Computed values

When rhombohedral Sr3ScCrO6 in R-3c (temperature: 300, mass of: Cr, mass: 69.7) is calculated with Boltzmann equation in PET-OMat, on a structure that the potential relaxed and DFT didn't, with Cr's mass set to 69.7 (remark: without scattering by spins), the MLIP-based phonon thermal conductivity in the b direction at 300 K from Boltzmann transport theory with one element's mass artificially altered is 4.33 W/(m·K) and the phonon thermal conductivity in the c direction at 300 K from the Boltzmann transport equation using a machine-learned interatomic potential, with one element's mass altered is 9.24 W/(m·K).